diamond cubic Si / Tersoff (force field) / Hill-averaged shear modulus GH: 51.67 GPa / Hill-averaged Young's modulus: 131.8 GPa / C11: 142.5 GPa / C12: 75.38 GPa / C44: 69.01 GPa / Poisson's ratio from the Hill-averaged bulk and shear moduli: 0.275 [observed: shear modulus = 66.5 GPa, Young's modulus = 170 GPa (single crystal, bulk value), C11 = 165.7 GPa (single crystal, 293 K, ultrasonic), C12 = 63.93 GPa (diamond, 298 K, p-type, 410 ohm cm, ultrasound), C44 = 79 GPa (diamond, single crystal, 298 K, p-type, 160 ohm cm, Debye-Sears effect), Poisson's ratio = 0.22 (diamond, single crystal)]
BiTaS4 (space group Cm) / PBE+D3(BJ) / Hill-averaged shear modulus GH: 17.64 GPa / Hill-averaged Young's modulus: 45.73 GPa / Poisson's ratio from the Hill-averaged bulk and shear moduli: 0.296
AlGa2As2Sb (space group P1) / PET-OMat-S+D3(BJ) (machine-learned potential) / Hill-averaged shear modulus GH: 36.03 GPa / Hill-averaged Young's modulus: 90.50 GPa / highest zone-center phonon frequency of the computed cell: 353.4 1/cm / ΔE_mix vs. Imm2 Ga3As2Sb and Imm2 Al3As2Sb: 3.158 meV per atom
Al4As3PO16 (space group I-4) / MACE-MPA-0 (machine-learned potential) / Hill-averaged shear modulus GH: 19.30 GPa / Hill-averaged Young's modulus: 45.15 GPa / C11: 42.29 GPa / C12: 4.30 GPa / C13: 16.35 GPa / C33: 52.05 GPa
Ge3Si2C (space group Imm2) / PET-MAD-S 1.6 (machine-learned potential) / Hill-averaged shear modulus GH: 61.67 GPa / Hill-averaged Young's modulus: 154.1 GPa / Poisson's ratio from the Hill-averaged bulk and shear moduli: 0.249 / HV (empirical estimate): 9.312 GPa / polycrystalline longitudinal sound velocity: 6.419 km s⁻¹ / polycrystalline transverse sound velocity: 3.709 km s⁻¹
Ta2VC3 (space group I4/mmm) / PET-OMat-S (machine-learned potential) / Hill-averaged shear modulus GH: 186.4 GPa / Hill-averaged Young's modulus: 464.3 GPa / C11: 563.6 GPa / C12: 223.3 GPa / C13: 152.0 GPa / C33: 556.3 GPa
AlZn3 (space group P63/mmc) / SevenNet-0 (machine-learned potential) / Hill-averaged shear modulus GH: 12.47 GPa / Hill-averaged Young's modulus: 34.91 GPa / C11: 113.0 GPa / C12: 67.57 GPa / C13: 53.37 GPa / C33: 48.25 GPa
Zn2SeTe (space group P-4m2) / Stillinger-Weber (force field) / Hill-averaged shear modulus GH: 31.72 GPa / Hill-averaged Young's modulus: 83.41 GPa / C11: 126.3 GPa / C12: 46.76 GPa / C13: 57.44 GPa / C33: 101.6 GPa
CoPd2Ni (space group Cmmm) / PET-OMat-S (machine-learned potential) / Hill-averaged shear modulus GH: 74.91 GPa / Hill-averaged Young's modulus: 193.6 GPa / highest zone-center phonon frequency of the computed cell: 244.0 1/cm / Poisson's ratio from the Hill-averaged bulk and shear moduli: 0.292 / polycrystalline longitudinal sound velocity: 4.959 km s⁻¹ / polycrystalline transverse sound velocity: 2.687 km s⁻¹
Fe3NiAu4 (space group P2/m) / PET-OMat-S (machine-learned potential) / Hill-averaged shear modulus GH: 37.62 GPa / Hill-averaged Young's modulus: 103.6 GPa / highest zone-center phonon frequency of the computed cell: 231.4 1/cm
Y2ScInN4 (space group I-4m2) / DFT-r2SCAN / Hill-averaged shear modulus GH: 109.3 GPa / Hill-averaged Young's modulus: 272.3 GPa / C11: 316.1 GPa / C12: 96.20 GPa / C13: 115.1 GPa
Co4SbAs3S4 (space group R3) / PET-OMat-S+D3(BJ) (machine-learned potential) / Hill-averaged shear modulus GH: 99.23 GPa / Hill-averaged Young's modulus: 242.0 GPa / highest zone-center phonon frequency of the computed cell: 395.1 1/cm / ΔE_mix vs. P213 CoSbS and P213 CoAsS: 20.62 meV per atom / Poisson's ratio from the Hill-averaged bulk and shear moduli: 0.219 / polycrystalline longitudinal sound velocity: 6.382 km s⁻¹
TaNb2P3 (space group Fdd2) / MACE-MPA-0 (machine-learned potential) / Hill-averaged shear modulus GH: 117.8 GPa / Hill-averaged Young's modulus: 298.2 GPa / Poisson's ratio from the Hill-averaged bulk and shear moduli: 0.266
Be2Si2AsP3 (space group Pm) / SevenNet-l3i5 (machine-learned potential) / Hill-averaged shear modulus GH: 43.64 GPa / Hill-averaged Young's modulus: 110.3 GPa / highest zone-center phonon frequency of the computed cell: 615.1 1/cm / ΔE_mix vs. R3m BeSiP2 and R3m BeSiAs2: 14.21 meV per atom
ordered Al0.75Ga0.25Sb (space group P-43m) / PET-OMat-S (machine-learned potential) / Hill-averaged shear modulus GH: 28.98 GPa / Hill-averaged Young's modulus: 72.53 GPa / ΔE_mix vs. F-43m GaSb and F-43m AlSb: 1.684 meV per atom / Poisson's ratio from the Hill-averaged bulk and shear moduli: 0.252 / HV (empirical estimate): 4.376 GPa / polycrystalline longitudinal sound velocity: 4.463 km s⁻¹
Al6As2PSb3 (space group Cm) / PET-MAD-S 1.6+D3(BJ) (machine-learned potential) / Hill-averaged shear modulus GH: 32.50 GPa / Hill-averaged Young's modulus: 82.86 GPa / highest zone-center phonon frequency of the computed cell: 400.1 1/cm / ΔE_mix vs. R3m Al2AsSb and R3m Al2PSb: -0.727 meV per atom